crystal & case & functional & remark & result \\
\hline
GaS(0001) covered by ThIr5(0001) & - & r2SCAN+rVV10 & this method failed a lab check: work of separation & work of separation (WoS) 1.35 J/m^2 \\
amorphous Y1O0.91N0.39 on GaN & - & r2SCAN meta-GGA & a learned potential made the glass & mass density of the insulator 4.781 g/cm^3; ion-clamped dielectric constant of the insulator 4.551 \\
P63mc CdSe(11-20) on F-43m BAs(110) & - & r2SCAN+rVV10 & - & work of separation (WoS) 0.46 J/m^2; minimum distance across the interface d_min 2.06 Å; interface dipole Δ -0.51 eV \\
interface between Zr2Si and diamond(110) & - & r2SCAN with HSE06 band edges & this method failed its lab check & electron barrier height 4.32 eV; hole barrier height 0.97 eV \\
F-43m CdS(110) on F-43m CuI(110) & - & r2SCAN+rVV10 with dielectric-dependent hybrid r2SCAN band edges & not checked against measurements & VBM of CdS relative to CuI -1.34 eV; CBM of CdS relative to CuI -1.67 eV \\
Bi(0001) covered by Ru(0001) & - & r2SCAN+rVV10 & - & work of separation (WoS) 1.62 J/m^2; minimum distance across the interface d_min 2.83 Å; contact potential difference Φ(Ru) − Φ(Bi) 1.14 eV \\
Li(110) on MgAl2O4(001) & - & r2SCAN+rVV10 & this method failed its lab check & interfacial cleavage energy 0.75 J/m^2; effective work of adhesion min(W_sep, 2γ_metal) 0.75 J/m^2 \\
trigonal La2O3(0001) on BaZnO2(10-10) & - & r2SCAN+rVV10 with HSE06 band edges & - & VBM of La2O3 relative to BaZnO2 -0.47 eV; CBM of La2O3 relative to BaZnO2 0.83 eV \\
Y2Si2O7(110) on orthorhombic perovskite BaTiO3(100) & - & r2SCAN+rVV10 with HSE06 band edges & - & VBM of Y2Si2O7 relative to BaTiO3 -0.75 eV; CBM of Y2Si2O7 relative to BaTiO3 2.35 eV \\
Ru(0001) on KTaO3(110) (cubic perovskite structure) & - & r2SCAN+rVV10 & - & metal–substrate distance 1.57 Å \\
Pt-for-Al substitution at the interface of an Al(001) film on Si(001) & 1.69×10¹⁴ per cm² & r2SCAN meta-GGA & the contact is strongly strained; an idealized interface; this method failed its lab check & segregation energy relative to bulk aluminum -0.41 eV \\
DyCl3(021) covered by CeO2(111) & - & r2SCAN+rVV10 & - & work of separation (WoS) 0.52 J/m^2; minimum distance across the interface d_min 2.27 Å; interface dipole Δ -1.30 eV \\
a-SiO2/largely crystalline HfO2 stack with a dipole layer of 50% Tb/50% Zr oxide & - & r2SCAN with HSE06's opening & a learned potential made the glass; 4f levels left out & calculated electronic band gap of the slab model 5.087 eV \\
P63mc ZnO(10-10) on Cmcm KCuO2(110) & - & r2SCAN+rVV10 with HSE06 band edges & - & VBM of ZnO relative to KCuO2 1.17 eV; CBM of ZnO relative to KCuO2 0.75 eV \\
Ta2Ni(110) deposited on TeO2(101) & - & r2SCAN+rVV10 with HSE06 band edges & this method failed a lab check: a barrier's change between two metals on one substrate & electron barrier height 0.80 eV; hole barrier height 3.32 eV \\
Mo(110) on Sn-terminated Zr2SnC(0001) & - & r2SCAN+rVV10 & - & interfacial cleavage energy 3.58 J/m^2; effective work of adhesion min(W_sep, 2γ_metal) 3.58 J/m^2; Young's contact angle 86 deg; metal–substrate distance 2.34 Å \\